Calculated properties

Crystal & Symmetry & Theory & Polycrystalline P-wave velocity [km s⁻¹] & Shear sound speed (polycrystalline) [km s⁻¹] & θ$_{D}$ from elastic constants [K] \\
\hline
BaSr$_{2}$Au$_{3}$O$_{6}$ & #12 & DFT-PBEsol & 3.346 & 1.397 & 172.1 \\